Computed values

| crystal | space group | system | method | remark | result |
|---|---|---|---|---|---|
| amorphous Al2O3 on amorphous InGaZn4O7 | - | added N atom (bonded to 1 Ga at 1.94 Å, 2 Zn at 2.04 to 2.08 Å and 2 In at 2.13 to 2.42 Å; 6.3 Å into the amorphous InGaZn4O7 from the interface) at N on O's site with added H (charge 0; 6.8 Å into the amorphous InGaZn4O7 from the interface) in a stack | HSE06 ΔSCF | atoms' shifts narrowly missed their lab check; one small model of the interface; includes a wider rearrangement of the stack | XPS binding energy of N 1s from the valence-band edge of amorphous InGaZn₄O₇, with single-line calibration to experiment 394.61 eV |
| MoSi₂ | No. 139 | free-standing (101) slab, 1.19 nm thick,, atomic layers: 12, termination: Si on Mo (both surfaces), as-cut outer layer spacing: 0.99 Å, adsorbate: N (ordered, top surface), coverage: 7.4 atoms/nm², temperature: 300 K, current direction: [11̄1̄] | PBEsol on rescaled r²SCAN geometries | not checked against measurements; partly reconstructed from the ideal cut | conductance per unit width in the ballistic limit 4.50 G₀/nm; ballistic electrical conductance divided by cross-section area 0.295 ×10¹⁵ S/m²; ballistic conductance per unit area normalised by its bulk value 1.89; (σ/τ)/(σ/τ)_bulk at equal constant τ 0.800; G_bal/G_bal,clean along the same crystal direction 0.711 |